Simulation summary

Si-O scission by HF with HCl (aqueous, SiO2 modeled as the cluster Si(OSiH3)3-OH) (associative route in 1 M pre-associated etchant with 3 extra explicit solvent waters) was studied in LC-ωPBE-D3(BJ)/SMD//B3LYP-D4 (remark: this method missed its lab check), where its Δ‡G at 25 °C (greatest increase from the reactants or any preceding local minimum) equals 69.2 kJ mol⁻¹ and its log10 of the Eyring rate constant per bond (s⁻¹) at 25 °C and 1 M preassociated etchant equals 0.7. Within HSE06 on r2SCAN geometries, an In atom (bonded to 5 O; 2.68 Å from the defect) at interstitial H (charge +1; as a hydroxyl; nearest metals Zn at 2.5 Å, Zn at 2.6 Å, In at 2.7 Å, In at 3.0 Å and Zn at 3.3 Å) in amorphous In-Ga-Zn-O (In:Ga:Zn = 5:1:6) (remark: such values missed their lab check, which had only other elements; a learned potential made the glass) is found to have a ¹¹⁵In C_Q of 330 MHz. Within DFT-r2SCAN, an O atom (bonded to 1 In and 2 Ga; 2.76 Å from the defect) at interstitial H (charge -1; as H on metal; nearest metals In at 1.8 Å, Ga at 2.7 Å, Zn at 2.9 Å, Ga at 2.9 Å and In at 2.9 Å) in non-crystalline InGaZnO4 formed by cooling at 3 kelvin per picosecond (remark: not checked against measurements; a learned potential made the glass; usually not the lowest form at this charge; includes a lasting rearrangement of the glass; without the cell's charged background, about 0.2 eV higher per unit of positive charge; with the core hole its sign may differ) is found to have an initial-state O 1s core-level binding energy shift relative to the O average in the defect-free film of 0.36 eV and an initial-state contribution to the O 1s binding energy shift, referenced to the same atom with no defect present of -0.09 eV. the aqueous cleavage of the Si-Si bond of Si(OH)3-SiH3 (a cluster model of silicon) by F⁻ (2 further explicit waters, etchant at 1 mol/L, associative path) was studied in LC-ωPBE-D3(BJ)/SMD//B3LYP-D4 (remark: this method missed its lab check; B3LYP-D4 and ωB97M-V disagree, so the saddle may be misplaced), where its Δ‡G at 25 °C (greatest increase from the reactants or any preceding local minimum) equals 59.2 kJ mol⁻¹ and its log10 of the pseudo-first-order Eyring rate constant per bond in s⁻¹ at 25 °C and 1 mol/L etchant equals 2.4.